First-principles data

Within r²SCAN, Ba₃Fe₃Si₂TaO₁₄ in P321 (ferromagnetic alignment) is found to have a total magnetic moment per atom of 0.65 μB per atom. Within rev-vdW-DF2, C₃H₃N₇S₃ in P1̄ is found to have a calculated lowest direct bandgap of 0.732 eV. corundum-type vanadium sesquioxide in R3̄c was studied in PBEsol+SOC, where its total magnetic moment per atom equals 0.48 μB per atom. Within r²SCAN, TlGaF₆ in R3̄ (biaxially strained by +1.5% in the (0001) plane) is found to have an atomic volume of 13.5 Å^3/atom. BaSrHfS₄ in Cmmm (+1% (001) biaxial strain, out-of-plane dimension fixed) was studied in HSE (remark: doubtful), where its hole effective mass mh* harmonically averaged over directions equals 0.838 m_e. Within GGA-PBEsol, Zr6AlSnC2 in Fm-3m is found to have a B0 of 146 GPa. Within r²SCAN, Pt₃AgIn₂ in P4/mmm is found to have a B0 of 162 GPa. Within r²SCAN+rVV10, C₂GeSi in R3m (biaxially strained by -2% in the (0001) plane) is found to have a strain component in the direction normal to (0001) of 0.253 %. Nb₄SiC₂P in P6̄m2 was studied in PET-OMat-S (machine-learned potential), where its ΔHf equals -0.66 eV atom⁻¹. Co₄Cu₅Ni in P2/m (-0.8% uniaxial deformation along [100]) was studied in r²SCAN, where its longest center-to-vertex distance in the Cu coordination polyhedron equals 2.572 angstrom and its mean lateral strain ε_lat equals 0.226 %. MnPtBi2O8 in Cmmm was studied in optPBE-vdW, where its total magnetic moment per atom equals 0.24 μB per atom. La₈Ga₆AlTl in Fmm2 was studied in GGA-PBEsol, where its ΔHf equals -0.52 eV atom⁻¹. Within PET-OMat-S (machine-learned potential), Cs₄Cu₄Tl₄BiSb₃ in R3m is found to have a ΔHf of -0.16 eV atom⁻¹. Within HSE, CdHg₃S₄ in R3m (+1.2% uniaxial deformation along [112̄0]) is found to have a calculated VBM–CBM gap of 0.67 eV. Pb₃Zn₃Se₄Te₂ in P3m1 was studied in r²SCAN, where its ΔHf equals -0.53 eV atom⁻¹. Within r²SCAN, Hf₅Cd₄Al in P4/mmm is found to have a density of states N(E) averaged over approximately EF ± 0.2 eV of 0.828 states/eV per atom. Within BEEF-vdW, CrGeAl₂ in I4/mmm (pressure: 20 GPa) is found to have a calculated VBM–CBM gap of 0.00 eV. SrH₂F₄ in Fddd was studied in GGA-PBEsol (remark: doubtful: two programs disagree under PBEsol), where its lowest zone-centre optic mode frequency (negative when imaginary) equals 53.06 1/cm. Within r²SCAN, Sc₃Ir₂Hg₃ in P6̄2m (at the lattice parameters of Sc₃Ir₂Ag₃) is found to have a C33 of 173.2 GPa, a C44 of 55.68 GPa, a ν_VRH of 0.343, a vL (polycrystal) of 4.091 km/s, a polycrystalline transverse sound velocity of 2.002 km/s and an elastic Debye temperature θD of 253.8 K. Mg2Mn2S3Se in Cm (+3% uniaxial strain along [001], other dimensions held) was studied in HSE, where its calculated VBM–CBM gap equals 2.93 eV. Sn₂Ta₂O₇ in C2/m (biaxially strained by +3% in the (001) plane) was studied in r²SCAN, where its hole effective mass mh* harmonically averaged over directions equals 0.937 m_e, its elastic strain energy equals 10.65 meV atom⁻¹ and its average in-plane stress (tensile positive) equals 4.095 GPa. Within rigid-ion Morse (force field), Mg2TiO4 in P4322 is found to have an atomic volume of 11.0 Å^3/atom. V3NiCo4Si4 in Pm was studied in PET-OMat-S (machine-learned potential), where its ΔHf equals -0.52 eV atom⁻¹. In₂Ga₂S₃Te in Pm was studied in PET-OMat-S (machine-learned potential) (remark: doubtful: it relaxed to a cell whose proportions differ from the given one's by over 8%), where its atomic volume equals 27.5 Å^3/atom. La₄BiTe₃ in Cmmm was studied in GGA-PBEsol, where its density of states N(E) averaged over approximately EF ± 0.2 eV equals 0.580 states/eV per atom. Within DD-PBE0, NaAlSe₂ in I4̄2d (-0.8% uniaxial deformation along [110]) is found to have a calculated lowest direct bandgap of 4.269 eV. Co₂BiCu₂In in P3m1 was studied in PET-OMat-S (machine-learned potential), where its lowest zone-centre optic mode frequency (negative when imaginary) equals 83.73 1/cm. Within PET-OMat-S (machine-learned potential), Ru₂CuAl₄ in I4/mmm (remark: without LO-TO splitting) is found to have a highest phonon wavenumber at q = 0 (without LO–TO splitting) of 376 1/cm. In2C3N6 in C2/m was studied in GGA-PBEsol, where its arithmetic mean of the Voigt and Reuss shear moduli equals 32.23 GPa, its VRH Young's modulus equals 87.08 GPa, its ν_VRH equals 0.351, its vL (polycrystal) equals 5.520 km/s and its polycrystalline transverse sound velocity equals 2.645 km/s. AcFeO₆Br in P312 was studied in rSCAN, where its spin polarization around the Fermi energy equals -94.06 % and its highest spin magnetic moment among all atomic sites equals 1.753 μB. Within BEEF-vdW, Pt₄NiAg in P4/mmm (↑↓↑↓ spin stacking of (100) planes) is found to have a density of states N(E) averaged over approximately EF ± 0.4 eV of 1.205 states/eV per atom and a highest spin magnetic moment among all atomic sites of 0.611 μB. monoclinic barium bismuthate in C2/m was studied in GGA-PBEsol, where its shortest Bi nearest-neighbor distance equals 2.138 angstrom.